Task: estimate the DFT (r2SCAN) result for monoclinic KTi₆C₄O₄ (space group P2₁/m, monoclinic).
Answer: bulk modulus 125 GPa